We ran r²SCAN+U+rVV10 on LiCd13Ti6Cl38 in P1 and found that its density is 3.68 g/cm³ and its energy above competing phases is 37 meV/atom.

When FeCr3O4(OH)4 in Cm is calculated with r2SCAN, the computed least direct gap is 1.24 eV.

When Ta2KO4F3 in I4/mmm is calculated with r²SCAN+rVV10, the volume is 12.7 Å³ per atom.

We ran r²SCAN+U on Co3OF4 in Imm2 and found that its lead of parallel spins over the best other order is -27 meV per magnetic atom.

When Ag2Mn3Te4 in I-42m is calculated with r²SCAN+rVV10, the volume is 28.6 Å³ per atom.

We ran r²SCAN+U on TiF3 in Cmmm and found that its formation energy is -3.66 eV per atom. As measured, TiF3 (R-3c) has a formation enthalpy of -1435 kJ/mol (298 K).

We ran r2SCAN on CuLi4OF4 in P4/nmm and found that its formation energy is -2.64 eV per atom.

When IrLaAs in I41md (compare: mixture) is calculated with PBEsol against the same mixture, the energy in PBEsol above the mixture of its competing phases is 18 meV per atom.

We ran HSE06 on Tl7K3Cl10 in Cm and found that its computed least direct gap is 3.72 eV.

We ran PBE on CaF2 in P63/mmc and found that its formation energy is -3.71 eV per atom. In the lab, CaF2 (fluorite, Fm-3m) shows a formation enthalpy of -1219.6 kJ/mol (298.15 K).

When FeGa2Se4 in P-42c is calculated with r²SCAN+rVV10, the density is 5.07 g/cm³ and the cohesive energy is 3.70 eV/atom.

When AuAg2Ti in P4/nmm is calculated with r2SCAN, the formation energy is -0.19 eV per atom.